{"formula": "MgLaSi2", "sg": "I41/amd", "case": "(110) surface, 6.0 Å film", "xc": "HSE06 hybrid DFT", "remark": "doubtful: it includes the strain energy of another functional's geometry", "E_surf [J/m^2]": 1.1}
{"formula": "monoclinic Ag1 Fe2 Pd8(100) surface", "sg": "C2/m, No. 12", "case": "13.2 Å thin film", "xc": "HSE06 hybrid DFT", "remark": "doubtful: the result may have an error that comes from the set-up or the analysis", "largest atomic spin magnetic moment [Bohr magnetons]": 3.822}